| Formula | System | Method | Remark | Segregation energy from a substitutional site in bulk RhAl (negative if bound) [eV] |
|---|---|---|---|---|
| Sn substituting for Al at the Σ5 (310)[001] symmetric tilt grain boundary in RhAl with the CsCl structure | substitutional at the most open Al site, one solute per 0.84 nm² | r2SCAN meta-GGA | not checked against measurements | -1.60 |